When the Ge_{Bi} defect (site 3 of 3) in monoclinic Bi₃InTe₆ in No. 8 (1 in 9) is calculated with HSE06+D3(BJ) (remark: doubtful: it includes the strain energy of another functional's geometry), the substitution energy is 0.81 eV.

We ran r²SCAN on trigonal YCu₃P₂(11-20) surface in No. 164 (3.9 Å film) and found that its mean distance to the nearest neighbour is 2.435 Å, its distance between the film's outermost nuclei is 2.594 Å and its shortest distance between two atoms is 2.342 Å.

We ran PET-MAD-S 1.6 (machine-learned potential) on tetragonal Ta₃WMo₂(101) surface in No. 123 (9.1 Å film) and found that its surface energy is 3.32 J/m2.

When rhombohedral Li₂BaMg₂Si₂(10-10) surface in No. 166 (3.9 Å film) is calculated with HSE06, the density of states within about 0.2 eV of the Fermi level is 0.208 states/eV per atom.

We ran PBEsol on orthorhombic BaCaZnAs₂ in No. 36 and found that its hole mass (harmonic mean over directions) is 0.246 m_e.

We ran rev-vdW-DF2 on monoclinic In₆Ga₂TeSe₅S₂ in No. 8 and found that its volume is 28.6 Å³/atom.

When Al substituting for Cd (site 4 of 4) in Cd4ZnS4Te in R3m (1 in 16) is calculated with r²SCAN, the computed gap between filled and empty levels is 0.000 eV.

When Cu11Ga3 in Pm is calculated with PBEsol, the density of states within about 0.4 eV of the Fermi level is 0.298 states/eV per atom.

We ran r2SCAN+rVV10 on monoclinic BaSrTl₄S₄ in No. 10 and found that its bulk modulus is 29 GPa.

When monoclinic Cs₆GaBAs₄ in No. 5 is calculated with MN12-SX, the computed band gap is 1.25 eV.

When the v_{Nb}⁰ defect in tetragonal SrNbO₃ (30-atom cell, from the pure elements) is calculated with MACE-MPA-0 (machine-learned potential), the formation energy is 2.20 eV.

When orthorhombic Fe₂CoNi₃(010) surface in No. 65 (20.9 Å film) is calculated with PBEsol, the surface energy is 2.71 J/m2.

When orthorhombic TlCNS(010) surface in No. 57 (10.0 Å film) is calculated with PET-MAD-S 1.6 (machine-learned potential), the surface energy is 0.18 J/m2.

We ran PBEsol on the (100) surface of YMoN3 in Ama2 (3.7 Å film) and found that its surface energy is 1.13 J/m2.

We ran r²SCAN on the v_{Co}⁰ defect in hexagonal SrCo₃B₂ in No. 191 (36-atom cell) and found that its mean outward shift of the defect site's first shell of neighbours is 0.001 Å and its largest shift of a host atom is 0.100 Å.

When orthorhombic CuGe₂As₃ in No. 44 is calculated with PBEsol, the bulk modulus is 72 GPa.